Calculated properties

When hexagonal intermetallic Hf₃Pd₂CuZn₃ in P-62m is calculated with DFT (LDA), the electronic density of states near the Fermi level (within about 0.4 eV) is 0.618 states/eV per atom. We ran SCAN+rVV10 on a neutral vacancy on the palladium sublattice (V_Pd) (site 2 of 2) in tetragonal palladium indium antimonide (Pd₆InSb) in P4/mmm (32-atom cell) and found that its electronic density of states near the Fermi level (within about 0.4 eV) is 0.434 states/eV per atom. When monoclinic CN₂RuTa₂ in Pm is calculated with EV93, the electronic density of states near the Fermi level (within about 0.4 eV) is 0.496 states/eV per atom. We ran HISS on C substituting for Sn in α-Sn in Fd-3m (1 in 32) and found that its electronic density of states near the Fermi level (within about 0.4 eV) is 0.039 states/eV per atom.